{"compound": "Ni3Hf3Ge2Si", "space_group": "No. 189", "system": "(10-10) plane strained biaxially by +3.6%, remaining dimensions unchanged", "method": "SevenNet-0 (machine-learned potential)", "energy relative to the unstrained cell [meV/atom]": 39.35, "mean in-plane stress, positive in tension [GPa]": 10.93}
{"compound": "Al2Ga5P4Sb3", "space_group": "No. 160", "system": "ε_biax = -1.2% in the (10-10) plane", "method": "r²SCAN", "energy relative to the unstrained cell [meV/atom]": 3.111, "mean in-plane stress, positive in tension [GPa]": -1.761}
{"compound": "CaAl2S4", "space_group": "I422", "system": "-0.8% uniaxial strain along [100]", "method": "GGA-PBEsol", "energy relative to the unstrained cell [meV/atom]": 0.222, "uniaxial stress, positive in tension [GPa]": -0.367}
{"compound": "Sb2STe2", "space_group": "No. 10", "system": "under uniaxial strain of +2% in the [010] direction", "method": "PET-MAD-S 1.6+D3(BJ) (machine-learned potential)", "energy relative to the unstrained cell [meV/atom]": 1.946, "uniaxial stress, positive in tension [GPa]": 1.005}
{"compound": "ZnSnSb2", "space_group": "I-42d", "system": "-3% biaxial strain in the (110) plane, other dimensions held", "method": "r²SCAN", "energy relative to the unstrained cell [meV/atom]": 22.13, "mean in-plane stress, positive in tension [GPa]": -4.000}
{"compound": "Li2HCl", "space_group": "No. 166", "system": "ε_biax = +3% in the (0001) plane", "method": "PET-OMat-S (machine-learned potential)", "energy relative to the unstrained cell [meV/atom]": 5.701, "mean in-plane stress, positive in tension [GPa]": 2.253}
{"compound": "SrB2PbO6", "space_group": "R-3", "system": "-1.5% biaxial strain in the (0001) plane", "method": "GGA-PBEsol", "energy relative to the unstrained cell [meV/atom]": 3.469, "mean in-plane stress, positive in tension [GPa]": -2.788}
{"compound": "Ni5Pt2Co", "space_group": "No. 139", "system": "under uniaxial strain of -0.75% in the [001] direction", "method": "EAM (force field)", "energy relative to the unstrained cell [meV/atom]": 0.133, "uniaxial stress, positive in tension [GPa]": -0.477}